{"formula": "B2/Ru(0001)", "xc": "RPBE//rev-vdW-DF2", "remark": "the same calculation in rev-vdW-DF2 missed its lab check", "formation energy relative to BH3(g) and H2(g) [eV]": -1.92}
{"formula": "amorphous In-Zn-O with In:Zn = 2:1", "case": "O atom (neighbours Zn at 1.93 Å (which has 4 O), In at 2.10 Å (5 O), In at 2.11 Å (4 O); 2.45 Å from the defect) at interstitial H (charge -1; as H on metal; nearest metals Zn at 1.7 Å, In at 2.0 Å, Zn at 2.7 Å, In at 2.8 Å and In at 3.2 Å)", "xc": "r²SCAN", "remark": "not checked against measurements; a learned potential made the glass; usually not the lowest form at this charge; without the cell's charged background, about 0.2 eV higher per unit of positive charge; with the core hole its sign may differ", "initial-state O 1s core-level shift (CLS) from the mean O binding energy in the defect-free film [eV]": -0.31, "initial-state O 1s core-level binding energy shift relative to the same atom in the defect-free structure [eV]": -0.60}
{"formula": "gas-phase dissociative ionization e⁻ + InCl3(NHMe2) → InCl3 + HNMe2⁺ + 2 e⁻", "xc": "B2GP-PLYP-D3(BJ)//ωB97X-D3(BJ)", "remark": "not checked against measurements", "thermochemical threshold at 0 K [eV]": 9.76}
{"formula": "the Σ5 (001) twist grain boundary in bcc Mo", "xc": "PBEsol + Landauer transport", "remark": "the same calculation in r2SCAN missed its lab check", "Sharvin-corrected specific resistance [fΩ m²]": 1.07, "average electron reflection coefficient [%]": 57.7, "Landauer conductance divided by cross-sectional area [×10¹⁵ S/m²]": 0.5391}
{"formula": "pristine (100) surface of TiN", "case": "reaction Mo(MeCp)(CO)2(NO) → Mo(MeCp)(CO)2* + NO* (Mo(MeCp)(CO)2(NO) = dicarbonyl(methylcyclopentadienyl)(nitrosyl)molybdenum), 1.16 nm² cell", "xc": "rev-vdW-DF2//r²SCAN+rVV10", "remark": "not checked against measurements", "ΔE_r for forming the adsorbed products from the non-interacting reactants, with the surface annealed [eV]": -1.22}
{"formula": "MoCl5(a) → MoCl4(a) + Cl(a) on the Si-terminated (110) face of Mo3Si", "xc": "harmonic transition-state theory on RPBE//rev-vdW-DF2", "remark": "the saddle has no imaginary mode on a rigid slab; it probably has a faster way to split", "log₁₀ of the forward rate constant k_f (s⁻¹) at 200 °C": 10.0, "log₁₀ of the forward rate constant k_f (s⁻¹) at 300 °C": 10.5, "log₁₀ of the forward rate constant k_f (s⁻¹) at 400 °C": 10.8, "log10(k_rev/s⁻¹) at 300 °C, per site at unit coverages": 7.4, "log10 γ at 300 °C, γ = reaction probability per gas-surface collision": 0.0}
{"formula": "substrate-free 1L 2H-WSe2 with one Ge adatom", "xc": "HSE06", "remark": "not checked against measurements", "formation energy when neutral (from diamond-structure Ge) [eV]": 2.98}
{"formula": "Ti5Si3", "sg": "P6_3/mcm", "case": "averaged over orientations, single crystal with fully diffuse surfaces", "xc": "RPBE + a Boltzmann size-effect model", "remark": "not checked against measurements; its bulk resistivity comes from a calculation that missed its lab check", "295 K resistivity of a 5 nm-thick film [μΩ cm]": 77.7, "295 K resistivity of a 10 nm-thick film [μΩ cm]": 65.5, "295 K resistivity of a 20 nm-thick film [μΩ cm]": 59.6, "295 K resistivity of a 50 nm-thick film [μΩ cm]": 56.4}
{"formula": "the gas-phase reaction MoOI4 → MoI4 + O", "xc": "r²SCAN-D4//PBE0-D3(BJ)", "remark": "not checked against measurements", "reaction enthalpy at 298 K [kJ/mol]": 472.0}
{"formula": "amorphous multicomponent oxide with In, Ga and Zn cations in a mole ratio of 10:1:1", "case": "In atom (with a share of the trapped electrons; neighbours O at 2.14, 2.16, 2.21 and 2.36 Å; nearest metal In at 2.69 Å; 2.25 Å from the defect) at an O vacancy holding one H (charge -1; as H on metal; the missing O was bonded to 3 In; nearest metals In at 2.1 Å, In at 2.2 Å, In at 2.3 Å, In at 2.6 Å and In at 3.6 Å)", "xc": "HSE06 ΔSCF on r²SCAN geometries", "remark": "not checked against measurements; a learned potential made the glass; it may ionize in a larger cell; metals trap two of the electrons, and in HSE06 such forms are almost never as stable as charge +1; without the cell's charged background, about 0.2 eV higher per unit of positive charge", "ΔBE(In 3d) relative to the In mean in the defect-free film [eV]": -0.44}
{"formula": "isolated neutral Cd–Cd diatomic system", "case": "lowest electronic state found, the interaction energy over the bare nuclei's repulsion", "xc": "scalar-relativistic r²SCAN", "remark": "not checked against measurements", "screening function at an interatomic distance of 2.4 Å": 5.78e-05, "screening function at an interatomic distance of 2.6 Å": 2.25e-05, "screening function at an interatomic distance of 2.8 Å": 4.77e-06, "screening function at an interatomic distance of 3 Å": -3.69e-06}
{"formula": "melt-quenched amorphous InGaZnO4 (quench rate 270 K/ps)", "case": "11 non-hydroxyl O atoms (those within 4 Å of the defect) at interstitial H (charge -1; as a hydroxyl; nearest metals In at 2.7 Å, In at 2.8 Å, Ga at 3.2 Å, In at 3.5 Å and Zn at 3.5 Å)", "xc": "r²SCAN", "remark": "not checked against measurements; a learned potential made the glass; it may ionize in a larger cell; metals trap two of the electrons, and in HSE06 such forms are almost never as stable as charge +1; without the cell's charged background, about 0.2 eV higher per unit of positive charge", "mean O 1s binding energy shift in the initial-state approximation, relative to the same atoms without the defect [eV]": -0.11}
{"formula": "fluorosilicate glass (SiOF) with 7% F (modelled as Si36F8O68)", "case": "reaction Si-F + HCl → Si-Cl + HF of one molecule with one Si-F bond, at one 1.58 Å bond picked as typical, with the attacked Si bonded to F at 1.58, O at 1.60, O at 1.60 and O at 1.63 Å, and the leaving F to 1 Si, with the molecule beside it, before it reacts", "xc": "r²SCAN+rVV10", "remark": "the glass is a bond-switching model", "Bader atomic charge Q of the attacked silicon centre [e]": 3.27, "partial charge (Bader) on the leaving F [e]": -0.84, "atoms-in-molecules (AIM) net charge of the molecule's chlorine [e]": -0.36, "atoms-in-molecules (AIM) net charge of the transferred hydrogen [e]": 0.37}
{"formula": "Ti substituting for Al at the Σ3 (112)[1-10] symmetric tilt grain boundary in CsCl-type RuAl", "case": "one solute atom per 0.87 nm²", "xc": "PBEsol", "remark": "not checked against measurements", "segregation energy at the most stable site, relative to a substitutional site in bulk RuAl (negative = favorable segregation) [eV]": -0.13}
{"formula": "cubic GaAs", "case": "Ta_Ga, neutral, 2 unpaired electrons", "xc": "PBEsol", "remark": "from a small supercell, whose images affect the defect strongly", "on-site IFC of Ta (isotropic) [eV/Å²]": 15.8}
{"formula": "SiCl3OCH(CH3)2 on Si-terminated C54-TiSi2(111)", "xc": "r²SCAN+rVV10//rev-vdW-DF2", "remark": "the same calculation in rev-vdW-DF2 missed its lab check", "ΔE_ads (negative for stable adsorption) [eV]": -0.58, "formation energy referenced to gas-phase CH4, H2O, SiH4, HCl and H2 [eV]": -1.80}